Calculated properties

Q: What does DFT-HSE06 give for FeAl5 (P21/m)?
A: The density of states within about 0.4 eV of the Fermi level is 0.219 states/eV per atom.

Q: What does HSE03+SOC give for WReSSe3 (Pmn21)?
A: The density of states within about 0.4 eV of the Fermi level is 0.384 states/eV per atom.

Task: estimate the DFT-PBEsol result for the (010) face of ordered Mg0.5Cd0.5S (Pmmn) (10.6 Å film).
Answer: surface energy 0.43 J/m²

Task: estimate the DFT-r2SCAN result for a neutral Bi-on-U antisite in UBiTe (P4/nmm) (24-atom cell).
Answer: density of states within about 0.4 eV of the Fermi level 0.832 states/eV per atom, spin polarisation near the Fermi level 74.76 %, net spin moment of the cell 19.34 μB and largest spin moment on one atom 2.669 μB

Q: What does BEEF-vdW give for N substituting for As (site 6 of 8) in Ga3AlAs4 (P3m1) (1 in 24) (remark: doubtful: it includes the strain energy of another functional's geometry)?
A: The substitution energy is 0.89 eV.

Q: What does DFT-PBEsol give for a Mg_Ti center in La3TiSb5 (P63/mcm) (1 in 4)?
A: The density of states within about 0.4 eV of the Fermi level is 0.387 states/eV per atom.

Task: estimate the DFT-r2SCAN result for a F_O center (next to 2 Nb and 1 V) in VNbO4 (P2/c) (1 in 16).
Answer: computed gap between filled and empty levels 0.175 eV

Q: What does SCAN+rVV10 give for a Fe_Si center (9-fold site) in Pt2Si (P31m) (1 in 9) (remark: doubtful: it includes the strain energy of another functional's geometry)?
A: The substitution energy is 2.08 eV.

Task: estimate the DFT-r2SCAN result for the (110) face of Sc3Au2Cu (P4/mmm) (9.4 Å film).
Answer: work function 3.65 eV

Q: What does DFT-HSE06 give for a Hg_Zn center in ZnTe (P6422) (3.7% Hg)?
A: The lattice constant a is 4.322 Å, the lattice constant c is 9.749 Å, the mean distance from the doped site to its 4 nearest neighbours is 2.833 Å and the change in volume per atom is 0.712 %.

Q: What does revTPSS give for an As_Pt center in A15 Mo3Pt (25% As)?
A: The density of states within about 0.4 eV of the Fermi level is 0.787 states/eV per atom.

Q: What does DFT-HSE06 give for Co4PtNi (P6/mmm) (remark: doubtful: it includes the strain energy of another functional's geometry)?
A: The formation energy is -0.22 eV per atom.

Task: estimate the DFT-PBEsol result for the (110) face of V2NbTa2C5 (I4/mmm) (6.5 Å film).
Answer: work function 3.76 eV

Task: estimate the DFT-PBEsol result for a Va_Ru^{0} center in Ba2RuN2 (I4/mmm) (25-atom cell, from the pure elements).
Answer: formation energy 1.27 eV

Task: estimate the B1WC result for an O_F center (10-fold site) in K2ThF6 (P-62m) (8.33% O) (remark: doubtful).
Answer: computed widest gap near the Fermi level 4.108 eV

Task: estimate the r2SCAN+SOC result for Ta4Nb4CN3 (P3m1).
Answer: density of states within about 0.4 eV of the Fermi level 0.401 states/eV per atom